Calculated properties

Formula  Case  Theory  sum of the C and O Hirshfeld spin populations in each carbonyl ligand  net spin on coordinated PH₃ by Hirshfeld partitioning
gaseous MnCp(CO)2(PH3)⁺  doublet, cation of: dicarbonyl(cyclopentadienyl)(phosphine)manganese  ωB97X-D3(BJ)  0.01  0.04